Calculated properties

## PbSnSSe (R-3m), -2% biaxial strain in the (0001) plane
PBEsol results
remark: without LO-TO splitting
top optical phonon: 229 cm-1

## WSi (#129), +1% strain applied along the [100] axis
PET-OMAD-S (machine-learned potential) results
remark: without LO-TO splitting
top optical phonon: 372 cm-1

## beta1-AlCu3, +1% strain applied along the [001] axis
r²SCAN results
remark: without LO-TO splitting
top optical phonon: 301 cm-1

## Ti4NbMo3C4 (R3m)
PBEsol results
remark: without LO-TO splitting
top optical phonon: 703 cm-1

## AlBNP (#25), (010) biaxial strain, ε = -1%
CHGNet 0.3.0 (machine-learned potential) results
remark: doubtful: it relaxed to a cell whose proportions differ from the given one's by over 8%; without LO-TO splitting
top optical phonon: 529 cm-1

## Ni2LiP2 (#139), (001) biaxial strain, ε = +3%
SG4 results
remark: without LO-TO splitting
top optical phonon: 485 cm-1

## Ag2Au (#12), (001) biaxial strain, ε = -1.5%
EAM (force field) results
remark: without LO-TO splitting
top optical phonon: 173 cm-1

## InZrHf (#129)
PBEsol results
remark: without LO-TO splitting
top optical phonon: 185 cm-1

## KGeNO (#59)
r²SCAN results
remark: without LO-TO splitting
top optical phonon: 701 cm-1

## Al6AsSb5 (#156)
PET-OMAD-S (machine-learned potential) results
remark: without LO-TO splitting
top optical phonon: 346 cm-1

## CdRuSrH6 (#160)
PET-OMat-S+D3(BJ) (machine-learned potential) results
remark: without LO-TO splitting
top optical phonon: 1815 cm-1

## Tl2Ba2O5 (#46)
MACE-MPA-0 (machine-learned potential) results
remark: without LO-TO splitting
top optical phonon: 494 cm-1

## Zr2PtH2 (I4/mmm)
PBEsol results
remark: without LO-TO splitting
top optical phonon: 1149 cm-1

## PtTi2N (#166)
PET-OMat-S (machine-learned potential) results
remark: without LO-TO splitting
top optical phonon: 615 cm-1

## KTlF2 (#166)
PBEsol+D3(BJ) results
remark: without LO-TO splitting
top optical phonon: 277 cm-1

## InB3P2Sb2 (P-4m2)
PBEsol results
remark: without LO-TO splitting
top optical phonon: 630 cm-1

## ZnCu2SiS4 (#7)
r²SCAN results
remark: without LO-TO splitting
top optical phonon: 511 cm-1

## GaIn3AsPSb2 (#8), (001) biaxial strain, ε = -1%
PET-OMAD-S (machine-learned potential) results
remark: without LO-TO splitting
top optical phonon: 332 cm-1

## Ni8Co (#139)
PET-OMat-S (machine-learned potential) results
remark: without LO-TO splitting
top optical phonon: 269 cm-1

## K4SeSO6 (P3m1), -1% biaxial strain in the (0001) plane
PBEsol results
remark: without LO-TO splitting
top optical phonon: 944 cm-1

## SnMgPb2Te4 (#99), using the Pb2CdSnTe4 cell parameters
r²SCAN results
remark: without LO-TO splitting
top optical phonon: 192 cm-1

## Pt4Ti2HfAs4 (#121)
PET-MAD-S 1.6 (machine-learned potential) results
remark: without LO-TO splitting
top optical phonon: 277 cm-1

## Ta6O (#12), +2.4% biaxial strain parallel to (001), zero out-of-plane strain
r²SCAN results
remark: without LO-TO splitting
top optical phonon: 598 cm-1

## CaSr4Ba (#123)
r²SCAN results
remark: without LO-TO splitting
top optical phonon: 130 cm-1